Calculated properties

Formula  Space group  System  Functional  Remark  Substitution energy [eV]
Hf6Zr2N  Fm-3m, #225  point defect Mo_{Hf}, 1 in 24  r2SCAN+SOC  doubtful: it includes the strain energy of another functional's geometry  1.10
Ta5S8  -  point defect Mo_{Ta} (site 1 of 3) in a sheet, 1 in 10  SevenNet-0 (machine-learned potential)  -  0.39